Computed values

r²SCAN+rVV10 gives the V(001)/P4mm-BaTiO₃(001)/V(001) junction in short circuit (16 cation planes thick, ending in TiO2 below and BaO above, bcc V strained to fit the film, abrupt single-domain model, polarized away from the top interface, reached by spontaneous reversal from the opposite polarity, at the interface that the polarization points toward) (remark: not checked against measurements; the electrode is strained by up to 5.9%) an areal density of contacts from the film's Ba to the electrode's V of 25.4 per nm², a shortest length of contacts from the film's Ba to the electrode's V of 4.40 Å and a mean length of contacts from the film's Ba to the electrode's V of 4.40 Å.